DFT results

Task: estimate the r²SCAN result for substitutional S on the N site near the interface of Al$_2$O$_3$ on GaN(0001) (interface 1 (Al$_2$O$_3$ on Ga-polar GaN(0001)), 4.1 Å into the GaN) (remark: one site in one model; shallow levels aren't counted).
Answer: stable charge from the valence band maximum to the conduction band minimum of GaN 1 e